Simulation summary

Task: estimate the r²SCAN result for Lu5Ga3O (space group I4/mcm).
Answer: cell volume per atom 21.2 Å³/atom

Task: estimate the r2SCAN+U+rVV10 result for Br5 Fe1 Rb1 Sr1 (space group C2/c, no. 15).
Answer: cell volume per atom 36.7 Å³/atom

Task: estimate the r2SCAN+rVV10 result for F6 Hg3 S2 Si1 (space group P-3m1, no. 164).
Answer: cell volume per atom 17.0 Å³/atom

Q: What does r²SCAN give for Ru5 Y1 Zr4 (space group P4/mmm, no. 123)?
A: The cell volume per atom is 17.8 Å³/atom.